First-principles data

bare W(110), reaction [C2H5O]* + Mo(cht)(CO)3 → [C2H5O]Mo(cht)(CO)2* + CO (Mo(cht)(CO)3 = tricarbonyl(cycloheptatriene)molybdenum) at a full inhibitor layer of ethanol (bound by EtOH → C2H5O* + ½ H2; 6.7 per nm²), 1.48 nm² cell by r2SCAN+rVV10 (remark: not checked against measurements; from a constrained structure, not a true saddle) -> ETS relative to the separated reactants 4.09 eV, Ea from the adsorbed state 4.72 eV
amorphous SiO2 with 4.1 OH per nm², reaction O-H* + Mn(EtCp)2 → O-Mn(EtCp)* + EtCpH (Mn(EtCp)2 = bis(ethylcyclopentadienyl)manganese), 1.45 nm² cell by HSE06-D3(BJ)//r2SCAN+rVV10 (remark: not checked against measurements; one patch of a glass that a learned potential made; the slab has a lower form) -> E_des of the gaseous product 1.31 eV
bare Cu(111), reaction HfCp(NMe2)3 → C11H22HfN3* + H* (by C-H scission; HfCp(NMe2)3 = (cyclopentadienyl)tris(dimethylamido)hafnium) at a full inhibitor layer of butyltrihydroxysilane (bound by Si(nBu)(OH)3 → SiC4H11O3* + ½ H2; 5.4 per nm²), less one molecule per cell,, 1.48 nm² cell, gas at 10 Pa by transition-state theory on r2SCAN+rVV10 (remark: not checked against measurements; a surface atom is drawn up, over an unknown barrier; from a constrained structure, not a true saddle; the inhibitors move aside, over an unknown barrier; the reference layer relaxed to a lower form; with estimated vibrations) -> log10(ν / s⁻¹) of the reaction out of the adsorbed state at 250 °C 12.7, log k (base 10, k in s⁻¹) for the surface reaction from the adsorbed state at 250 °C -23.9
bare Ru(0001), reaction Ru(tmm)(CO)3 → C7H5O3Ru* + H* (by C-H scission; Ru(tmm)(CO)3 = tricarbonyl(trimethylenemethane)ruthenium) at a full inhibitor layer of FC6H4NH2 (bound by FC6H4NH2 → C6H5NF* + ½ H2; 2.5 per nm²), 1.57 nm² cell, gas at 10 Pa by transition-state theory on r2SCAN+rVV10 (remark: not checked against measurements; from a constrained structure, not a true saddle; the top may be a constrained point on the way into the layer; with estimated vibrations) -> Arrhenius activation energy of the reaction from the adsorbed state at 250 °C 1.42 eV, log10(ν / s⁻¹) of the reaction out of the adsorbed state at 250 °C 12.5, log k (base 10, k in s⁻¹) for the surface reaction from the adsorbed state at 250 °C -1.2, common logarithm of the rate coefficient for the reverse process (per second) at 250 °C 5.8, log10 γ (γ = reaction probability per collision) at 250 °C -13.0
amorphous HfO2 with 6.7 OH per nm², trichloro(cyclopentadienyl)hafnium adsorbed on a full inhibitor layer of butanethiol (bound by BuSH + OH* → C4H9S* + H2O; 3.3 per nm²), 1.19 nm² cell, gas at 10 Pa by transition-state theory on r2SCAN+rVV10 (remark: not checked against measurements; one patch of a glass that a learned potential made; with estimated vibrations) -> log10(equilibrium coverage) of the molecularly adsorbed species at 250 °C, as a fraction of sites and with reactions neglected -2.0
bare TiN(100), reaction CCTBA → Co2(CO)5(C6H10)* + CO* (CCTBA = dicobalt hexacarbonyl tert-butylacetylene) at a full inhibitor layer of aniline (bound by aniline → C6H6N* + ½ H2; 4.5 per nm²), 1.78 nm² cell, gas at 10 Pa by transition-state theory on optB88-vdW//r2SCAN+rVV10 (remark: not checked against measurements; from a constrained structure, not a true saddle; the final products' energy is unknown; with estimated vibrations) -> log10(r_net / s⁻¹) per site at 150 °C, competing reactions neglected -55.0, log10(r_net / s⁻¹) per site at 250 °C, competing reactions neglected -45.0, log10(r_net / s⁻¹) per site at 350 °C, competing reactions neglected -38.1